c-silicon, Pt at an interstitial site, charge +1, spin 1/2, about C2h symmetry, nucleus: Si with 4 Si at 2.36 to 2.37 Å, 5.96 Å from the atom with the most spin, mean of 4 alike by HSE (remark: probably depends on the cell's size) => net spin on the atom (in its Voronoi cell) 0.013 electrons, net p spin on the atom (in its PAW sphere) 0.006 electrons, net d spin on the atom (in its PAW sphere) 0.001 electrons